{"compound": "missing O atom with H added, near the boundary of amorphous ZrO2 on amorphous Al2O3", "system": "a-Al2O3 side of interface 1, d = 0.1 Å", "method": "TASK", "remark": "one site in one model; a metastable level in HSE06; the passivant doesn't stay bonded at the defect; the defect moves or rebonds away from this site; a nearby site is lower; a lower state of another sort isn't counted; includes a wider rearrangement of the stack; the same calculation in HSE06 missed its lab check", "transition level above valence band of amorphous ZrO2 (+2/+1) [eV]": 2.37}
{"compound": "one adsorbed Si atom on the bare (110) surface of InP", "method": "DFT-PBEsol", "remark": "not checked against measurements; the adatom is metastable, as it's lower once it enters or rearranges the surface", "adsorption energy from the free atom (negative if bound) [eV]": -3.239}
{"compound": "Ga at the Σ9 (221)[1-10] symmetric tilt grain boundary in fcc Cu", "system": "one solute atom per 0.77 nm²", "method": "DFT-PBEsol", "remark": "the same calculation in r2SCAN missed its lab check", "segregation energy from a substitutional site in bulk Cu (negative if bound) (most stable site) [eV]": -0.11}
{"compound": "amorphous SiO2 with 4.1 OH groups/nm²", "system": "O atom (bonded to C and Hf; accepting an H bond from O; one of 4 alike) of intact adsorbed Hf(OiPr)4, surface concentration Γ = 0.34 nm⁻²", "method": "r²SCAN on r²SCAN+rVV10 geometries", "remark": "one small patch, and a learned potential made the glass; the surface is metastable, as it has a lower form; at best metastable, as a reacted form is lower", "Bader charge of O (ground state) [e]": -1.24, "Bader charge of O (with the core hole, counting its charge) [e]": -0.72, "adsorbate's gain of Bader electrons with the core hole (which overstates the charge transfer)": 0.09, "range of the initial-state O 1s shifts over the like atoms (highest less lowest) [eV]": 0.24}